DFT (PBEsol) gives MgCdSi2Sb3As (P1) (remark: doubtful) a conduction-band effective mass of 0.08 m_0.

DFT (PBEsol) predicts that the yttrium aluminum scandium oxide YAl₂ScO₆ (P1, No. 1) (remark: doubtful) has a directionally averaged hole effective mass (harmonic mean) of 5.117 m_0.

PET-MAD-S 1.6 (machine-learned potential) predicts that BaSrAgGe (R3m) has an incompressibility of 17 GPa.

GW (G₀W₀@PBEsol) predicts that Y₂S₂Se (Immm, No. 71) has a computed lowest direct bandgap of 3.302 eV.

DFT (PBEsol) gives Ca₂HgNAs (P4/mmm, No. 123) (on the lattice of Ca2HgNSb) a DOS near EF (about ±0.2 eV) of 0.297 states/eV per atom.

DFT (r2SCAN) gives the Hg-Al compound Hg₂Al (Cmmm, No. 65) a density ρ of 10.59 g cm⁻³, a mean nearest-neighbor separation of 2.871 Å, a lattice constant a of 5.317 Å, a length of lattice vector b of 12.57 Å, a unit-cell edge length c of 4.019 Å and an avg. NN distance at the Hg site (12 neighbors) of 3.217 Å.

BLYP predicts that the La-Zn-In-Ga compound LaZnInGa₂ (Imm2, No. 44) (on the lattice of LaAuInGa2) has a computed Eg of 0.00 eV.

DFT (r2SCAN) gives the Mn-Fe-Sn compound Mn₂FeSn₃ (Cmmm, No. 65) a DOS near EF (about ±0.2 eV) of 0.582 states/eV per atom, a degree of spin polarisation around EF of -8.25 % and a highest spin magnetic moment among all atomic sites of 3.452 Bohr magnetons.

DFT (PBEsol) gives ordered Ga₀.₂Al₀.₈N (Immm, No. 71) (-1.5% uniaxial strain along [010]) a volume of 8.5 Å³ per atom.

PET-OMat-S (machine-learned potential) predicts that Au2In3Sb (P-4m2) has a formation energy from the elements of -0.17 eV atom⁻¹.

DFT (r2SCAN) gives Al₅N₂P₃ (R3m, No. 160) (-2.4% uniaxial strain along [11-20]) a volume of 15.9 Å³ per atom.

HSE03 predicts that C54 TiGe2 (Fddd) (+1% biaxial strain in the (001) plane) has a lowest q = 0 optical phonon frequency ν_opt (minus sign if imaginary) of 89.78 cm⁻¹.

rev-vdW-DF2 predicts that PtSeS (P3m1, No. 156) has a computed Eg of 0.00 eV.

DFT (LDA) predicts that the scandium zinc oxide Sc₂ZnO₄ (R3m, No. 160) has a formation energy from the elements of -3.18 eV atom⁻¹.

LDA+U gives the lithium sodium copper oxide LiNa₂CuO₂ (I4/mmm, No. 139) a computed lowest direct bandgap of 2.332 eV.

vdW-DF-cx gives the beryllium cadmium zinc sulfide BeCdZn₂S₄ (Amm2, No. 38) (remark: doubtful: it includes the strain energy of another functional's geometry) a formation energy from the elements of -0.83 eV atom⁻¹.

mTASK gives the lutetium indium selenide LuInSe₂ (R3m, No. 160) a computed lowest direct bandgap of 3.084 eV.

GFN1-xTB (tight binding) predicts that ordered Ge₀.₃Si₀.₇ (Imm2, No. 44) (+1% uniaxial strain along [010]) has a strain energy per atom of 0.769 meV per atom and a uniaxial stress (+ tensile, − compressive) of 1.083 GPa.

DFT (PBEsol) predicts that the Mo-Pt-Cu compound Mo₄Pt₃Cu (Cmm2, No. 35) has a formation energy from the elements of -0.22 eV atom⁻¹.

DFT (PBEsol) gives Ca3Mg (P63/mmc) a S-wave velocity of the polycrystalline material of 2.036 km s⁻¹ and a Debye temperature from elastic constants of 208.2 K.

GAM gives HfTi2GeO8 (Cmm2) an ε∞ (isotropic average) of 6.137 and a directionally averaged long-wavelength refractive index of 2.477.

DFT (r2SCAN) predicts that the Ti-Mo-Al compound Ti₃MoAl₂ (P3̄m1, No. 164) has a formation energy from the elements of -0.43 eV atom⁻¹.

rVV10 gives NbBSe (R-3m) a computed Eg of 0.00 eV.

r2SCAN50 predicts that Mg5CdO6 (Amm2) (on the lattice of Mg5ZnO6) has a computed Eg of 6.30 eV.

As measured, YScO3 (phase not stated) has a band gap of 5.8 eV (film, co-sputtered on Ge). hybrid DFT (HSE06) gives YScO₃ (yttrium orthoscandate) (Imma, No. 74) a computed Eg of 5.23 eV.

PET-OMAD-S (machine-learned potential) gives Hf3CN2 (I4/mmm) a volume of 11.7 Å³ per atom.

DFT (r2SCAN) gives ordered CdSe₀.₅Te₀.₅ (P4̄m2, No. 115) (-1.5% uniaxial strain along [001]) a volume of 31.9 Å³ per atom.

DFT (r2SCAN) gives the Ti-Ni-Pt-Al compound TiNiPtAl (F4̄3m, No. 216) (at 8 GPa) a volume of 13.4 Å³ per atom.

PET-OMat-S (machine-learned potential) predicts that ordered Hf₁.₅Zr₀.₅Pd (P4mm, No. 99) has a stiffness matrix element C44 of 58.97 GPa, a ν_VRH of 0.356, an aggregate compressional wave velocity VP of 3.893 km s⁻¹, a S-wave velocity of the polycrystalline material of 1.839 km s⁻¹ and a Debye temperature from elastic constants of 228.1 K.

hybrid DFT (HSE06) gives Al₂Cu₂S₂TeSe (Cm, No. 8) (on the lattice of Sc2Cu2S2TeSe) a lowest q = 0 optical phonon frequency ν_opt (minus sign if imaginary) of -43.31 cm⁻¹.

PET-OMat-S (machine-learned potential) gives Ir2PtNi (I-4m2) (-0.75% biaxial strain in the (001) plane) a strain energy per atom of 2.073 meV per atom and a mean in-plane normal stress in the tension-positive convention of -3.246 GPa.

PBEsol+SOC gives the Ni-Ir compound NiIr₇ (Fm3̄m, No. 225) a total magnetic moment per atom of 0.22 μ_B/atom.